Calculated properties

Q: What does DFT (LDA) give for the (110) facet of L21 MnRh2Sn (4.4 Å thin film) (remark: doubtful: it includes the strain energy of another functional's geometry)?
A: The surface energy is 1.82 J/m2.

Q: What does DFT-PBEsol give for the (100) surface of Al3PAs2 [I-4m2] (7.9 Å film) (remark: doubtful: it includes the strain energy of another functional's geometry)?
A: The surface energy is 0.85 J/m2.

Task: estimate the rigid-ion Morse (force field) result for the (001) facet of MgZr2O5 [Cmcm] (5.2 Å thin film).
Answer: surface energy 2.56 J/m2

Q: What does DFT-r2SCAN give for the (10-10) surface of Cr2GaC MAX phase [P63/mmc] (9.8 Å film) (remark: doubtful: it includes the strain energy of another functional's geometry)?
A: The surface energy is 2.14 J/m2.

Task: estimate the PET-OMat-S (machine-learned potential) result for the (100) facet of ordered Hf0.5Zr0.5TiN [Cmmm] (10.4 Å thin film).
Answer: surface energy 1.88 J/m2

Q: What does MACE-MPA-0 (machine-learned potential) give for the (001) facet of Mn2Co [Fmmm] (6.0 Å thin film)?
A: The surface energy is 2.88 J/m2.

Task: estimate the DFT-PBE result for the (100) facet of RuNiSi2 [P21] (9.1 Å thin film) (remark: doubtful: it includes the strain energy of another functional's geometry).
Answer: surface energy 2.38 J/m2

Q: What does DFT-PBE give for the (110) facet of TiNiSi [F-43m] (9.8 Å thin film) (remark: doubtful: it includes the strain energy of another functional's geometry)?
A: The surface energy is 2.37 J/m2.